Computed values

Task: estimate the SevenNet-l3i5 (machine-learned potential) result for monoclinic WHfTiVO8 (P2).
Answer: mean atomic volume 13.0 A^3/atom

Q: What does WC give for orthorhombic HfTiNb2Ge8 (C222)?
A: The mean atomic volume is 16.2 A^3/atom.